rock-salt RbI (Fm-3m): calculated and measured properties

### Lattice constant a
| source | value | notes |
|---|---|---|
| LAK | 7.35 Å | calculated |
| optB88-vdW | 7.312 Å | calculated |
| r²SCAN | 7.404 Å | calculated |
| RPBE | 7.752 Å | calculated |
| HSE | 7.449 Å | calculated |
| optB86b-vdW | 7.305 Å | calculated |
| r2SCANh | 7.4 Å | calculated |
| HSEsol | 7.303 Å | calculated |
| PBE0 | 7.445 Å | calculated |
| GGA-PBE | 7.49 Å | calculated |
| r2SCAN+D3 | 7.327 Å | calculated |
| GGA-PBEsol | 7.299 Å | calculated |
| LDA | 7.105 Å | calculated |
| BLYP | 7.66 Å | calculated |
| experiment | 7.342 Å | NaCl structure, 300 K |
| experiment | 7.33 Å | rock salt, 298 K |
| experiment | 7.325 Å | NaCl structure, x-ray diffraction |